Computed values

Compound & Symmetry & Case & Functional & Remark & Result & measured \\
\hline
B$_6$BrK$_3$O$_{10}$ & R3m, No. 160 & - & DFT-r2SCAN & - & ΔH$_f$ -2.54 eV atom⁻¹ & - \\
KVO$_3$·H$_2$O & Pna2$_1$, No. 33 & - & DFT-HSE06 & - & calculated energy band gap 4.72 eV & - \\
isolated Sn atom in bulk Ir at a temperature of 800 °C & - & - & our DFT code (LDA) & - & exchange activation energy 0.756 eV; attempt frequency 2.63 THz; activation energy E$_a$ of the impurity diffusion coefficient 3.73 eV; decimal logarithm of the solute diffusion coefficient in square centimetres per second -20.27 & - \\
CdCu$_2$I$_4$ & I-42m, No. 121 & - & DD-r²SCANH with spin-orbit coupling & - & DD-r²SCANH E$_g$(min. direct) − E$_g$(fundamental) 0.00 eV & - \\
CdTe doped to 10^16.9 cm⁻³ with sodium and grown at 650 °C with the anion chemical potential a fraction 1 of the way from the anion-poor to the anion-rich limit & - & - & VASP (PBEsol) & - & base-10 logarithm of the hole concentration per cm³ 17.54; acceptor ionisation energy 0.0498 eV; common logarithm of the compensating charge per cubic centimetre 15.37 & - \\
NaLiB4O7 & Fdd2 & - & DFT-r2SCAN & - & density 2.57 g/cm³; energy relative to competing phases -10 meV per atom; cohesive energy 6.21 eV atom⁻¹ & density = 2.563 g/cm³ (calculated from X-ray cell, X-ray diffraction) \\
K2NiF4-type Rb2ZnF4 & I4/mmm & Ba on Rb's site & r²SCAN, against HSE06's band edges & - & depth of the impurity donor level below the bottom of the conduction band 0.91 eV; ionisation energy of the defect's deepest level with respect to the closer band edge 0.91 eV & - \\
Cr3O2Cl2 & C2/m & - & r²SCAN+U+rVV10 & the magnetic order is undecided & maximum local magnetic moment 3.06 μ_B; saturation magnetisation μ_0M_s 0.43 T; energetic preference for ferromagnetism over the lowest-lying alternative ordering -154 meV per magnetic atom & - \\